First-principles data

r²SCAN molecular dynamics predicts that the recoil ejection of SiO from the surface of Si₀.₅Ge₀.₅ (100) (2×1) dimer-reconstructed surface, one H per dimer atom, with 6.5 extra O/nm² (outward-normal kick to the whole SiO group incl. shared ligands, 1 Si-Ge, 2 Si-O and 1 O-Si bonds to the surface, Si 2.45 Å below the highest atom, 1.22 nm² cell, 0 K, one trajectory, 17.73 eV recoil) has an out-of-plane translational kinetic energy of the SiO group at time 6.22 fs of 14.95 eV, an out-of-plane translational kinetic energy of the SiO group at time 13.17 fs of 10.48 eV, an out-of-plane translational kinetic energy of the SiO group at time 21.6 fs of 6.66 eV, an out-of-plane translational kinetic energy of the SiO group at time 32.1 fs of 3.97 eV, an out-of-plane translational kinetic energy of the SiO group at time 44.1 fs of 2.57 eV and an out-of-plane translational kinetic energy of the SiO group at time 61.56 fs of 1.76 eV.